Simulation summary

According to r²SCAN, an In atom (bonded to 5 O; 3.65 Å from the defect) at interstitial H (charge +1; as a hydroxyl; nearest metals In at 2.8 Å, Zn at 2.8 Å, In at 2.9 Å, Ga at 3.4 Å and In at 3.7 Å) in amorphous mixed oxide of indium, gallium and zinc in the atomic proportions 10:1:1 (remark: not checked against measurements; a learned potential made the glass; includes a lasting rearrangement of the glass; without the cell's charged background, about 0.2 eV higher per unit of positive charge; with the core hole its sign may differ) has an initial-state chemical shift of the In 1s binding energy from its mean in the defect-free film of -0.35 eV and an initial-state In 1s core-level shift (CLS) from the same atom's binding energy in the pristine structure of -0.09 eV.
At the r²SCAN level, an In atom (neighbours O at 2.07, 2.09, 2.15, 2.20 and 2.23 Å; nearest metal Ga at 3.18 Å) in amorphous In-Ga oxide (In:Ga = 1:2) (defect-free, quenched sample 4) (remark: not checked against measurements; a learned potential made the glass) shows an initial-state chemical shift of the In 1s binding energy from its mean in the defect-free film of 0.05 eV.
According to r²SCAN, an In atom (bonded to 5 O; 3.67 Å from the defect) at an O vacancy holding one H (charge +1; as H on metal; the missing O was bonded to 2 In and 2 Zn; nearest metals Zn at 1.8 Å, Zn at 2.0 Å, In at 2.1 Å, In at 3.0 Å and In at 3.7 Å) in amorphous InZnO_x (In/Zn = 2/1) (remark: not checked against measurements; a learned potential made the glass; includes a lasting rearrangement of the glass; without the cell's charged background, about 0.2 eV higher per unit of positive charge; with the core hole its sign may differ) has an initial-state chemical shift of the In 1s binding energy from its mean in the defect-free film of -0.12 eV and an initial-state In 1s core-level shift (CLS) from the same atom's binding energy in the pristine structure of -0.03 eV.
According to r²SCAN, an In atom (bonded to 5 O; 3.55 Å from the defect) at an O vacancy (charge +2; the missing O was bonded to 3 Ga; nearest metals Ga at 2.0 Å, Ga at 2.2 Å, Ga at 2.3 Å, Ga at 3.2 Å and In at 3.5 Å) in amorphous InGaO_x (In/Ga = 1/1) (remark: not checked against measurements; a learned potential made the glass; without the cell's charged background, about 0.2 eV higher per unit of positive charge; with the core hole its sign may differ) has an initial-state chemical shift of the In 1s binding energy from its mean in the defect-free film of 0.14 eV and an initial-state In 1s core-level shift (CLS) from the same atom's binding energy in the pristine structure of -0.02 eV.
At the r²SCAN level, an In atom (with a share of the trapped electrons; neighbours O at 2.16, 2.22 and 2.25 Å; H at 2.29 Å; nearest metal Zn at 2.95 Å; 1.82 Å from the defect) at an O vacancy holding one H (charge -1; as H on metal; the missing O was bonded to 3 In and 1 Zn; nearest metals In at 1.8 Å, In at 2.2 Å, Zn at 2.2 Å, In at 2.3 Å and Zn at 3.7 Å) in amorphous mixed oxide of indium, gallium and zinc in the atomic proportions 2:1:2 (remark: not checked against measurements; a learned potential made the glass; it may ionize in a larger cell; metals trap two of the electrons, and in HSE06 such forms are almost never as stable as charge +1; without the cell's charged background, about 0.2 eV higher per unit of positive charge; with the core hole its sign may differ) shows an initial-state chemical shift of the In 1s binding energy from its mean in the defect-free film of 0.29 eV and an initial-state In 1s core-level shift (CLS) from the same atom's binding energy in the pristine structure of 0.07 eV.
At the r²SCAN level, an In atom (bonded to 6 O; 2.67 Å from the defect) at interstitial H (charge +1; as a hydroxyl; nearest metals Zn at 2.3 Å, In at 2.4 Å, In at 2.6 Å, In at 2.7 Å and In at 3.5 Å) in amorphous mixed oxide of indium, gallium and zinc in the atomic proportions 3:2:1 (remark: not checked against measurements; a learned potential made the glass; without the cell's charged background, about 0.2 eV higher per unit of positive charge; with the core hole its sign may differ) shows an initial-state chemical shift of the In 1s binding energy from its mean in the defect-free film of 0.37 eV and an initial-state In 1s core-level shift (CLS) from the same atom's binding energy in the pristine structure of 0.34 eV.
At the r²SCAN level, an In atom (bonded to 5 O; 2.94 Å from the defect) at interstitial H (charge -1; as a hydroxyl; nearest metals Zn at 2.4 Å, Zn at 2.5 Å, Zn at 2.7 Å, Zn at 2.8 Å and Zn at 2.8 Å) in amorphous InZnO_x (In/Zn = 1/5) (remark: not checked against measurements; a learned potential made the glass; it may ionize in a larger cell; metals trap two of the electrons, and in HSE06 such forms are almost never as stable as charge +1; without the cell's charged background, about 0.2 eV higher per unit of positive charge; with the core hole its sign may differ) shows an initial-state chemical shift of the In 1s binding energy from its mean in the defect-free film of 0.11 eV and an initial-state In 1s core-level shift (CLS) from the same atom's binding energy in the pristine structure of -0.27 eV.
According to r²SCAN, an In atom (bonded to 6 O; 2.61 Å from the defect) at interstitial H (charge +1; as a hydroxyl; nearest metals Ga at 2.3 Å, In at 2.6 Å, Ga at 2.8 Å, Ga at 2.8 Å and Ga at 2.9 Å) in amorphous mixed oxide of indium, gallium and zinc in the atomic proportions 1:2:1 (remark: not checked against measurements; a learned potential made the glass; without the cell's charged background, about 0.2 eV higher per unit of positive charge; with the core hole its sign may differ) has an initial-state chemical shift of the In 1s binding energy from its mean in the defect-free film of 0.03 eV and an initial-state In 1s core-level shift (CLS) from the same atom's binding energy in the pristine structure of 0.34 eV.
At the r²SCAN level, an In atom (bonded to 6 O; 2.40 Å from the defect) at interstitial H (charge +1; as a hydroxyl; nearest metals In at 2.4 Å, In at 2.4 Å, In at 2.7 Å, Ga at 2.7 Å and Ga at 2.9 Å) in amorphous In-Ga oxide (In:Ga = 2:1) (remark: not checked against measurements; a learned potential made the glass; without the cell's charged background, about 0.2 eV higher per unit of positive charge; with the core hole its sign may differ) shows an initial-state chemical shift of the In 1s binding energy from its mean in the defect-free film of 0.52 eV and an initial-state In 1s core-level shift (CLS) from the same atom's binding energy in the pristine structure of 0.08 eV.
According to r²SCAN, an In atom (bonded to 6 O; to 5 O without the defect; 2.70 Å from the defect) at interstitial H (charge +1; as a hydroxyl; nearest metals Zn at 2.5 Å, Zn at 2.5 Å, In at 2.7 Å, In at 2.7 Å and In at 2.8 Å) in amorphous In-Zn oxide (In:Zn = 5:1) (remark: not checked against measurements; a learned potential made the glass; without the cell's charged background, about 0.2 eV higher per unit of positive charge; with the core hole its sign may differ) has an initial-state chemical shift of the In 1s binding energy from its mean in the defect-free film of -0.28 eV and an initial-state In 1s core-level shift (CLS) from the same atom's binding energy in the pristine structure of -0.10 eV.
At the r²SCAN level, an In atom (bonded to 5 O; 3.05 Å from the defect) at an O vacancy holding one H (charge -1; as H on metal; the missing O was bonded to 1 In, 1 Ga and 2 Zn; nearest metals Zn at 1.6 Å, Ga at 1.7 Å, Zn at 2.0 Å, In at 2.6 Å and Zn at 3.2 Å) in amorphous mixed oxide of indium, gallium and zinc in the atomic proportions 4:2:3 (remark: not checked against measurements; a learned potential made the glass; it may ionize in a larger cell; metals trap two of the electrons, and in HSE06 such forms are almost never as stable as charge +1; without the cell's charged background, about 0.2 eV higher per unit of positive charge; with the core hole its sign may differ) shows an initial-state chemical shift of the In 1s binding energy from its mean in the defect-free film of 0.00 eV and an initial-state In 1s core-level shift (CLS) from the same atom's binding energy in the pristine structure of 0.05 eV.
At the r²SCAN level, an In atom (with a share of the trapped electrons; neighbours O at 2.08, 2.21, 2.22 and 2.32 Å; nearest metal Zn at 2.71 Å; 2.45 Å from the defect) at an O vacancy holding one H (charge -1; as H on metal; the missing O was bonded to 2 In and 1 Ga; nearest metals Ga at 2.0 Å, In at 2.4 Å, In at 2.4 Å, Zn at 3.1 Å and Ga at 3.1 Å) in amorphous mixed oxide of indium, gallium and zinc in the atomic proportions 2:1:3 (remark: not checked against measurements; a learned potential made the glass; it may ionize in a larger cell; metals trap two of the electrons, and in HSE06 such forms are almost never as stable as charge +1; includes a lasting rearrangement of the glass; without the cell's charged background, about 0.2 eV higher per unit of positive charge; with the core hole its sign may differ) shows an initial-state chemical shift of the In 1s binding energy from its mean in the defect-free film of 0.35 eV and an initial-state In 1s core-level shift (CLS) from the same atom's binding energy in the pristine structure of 0.24 eV.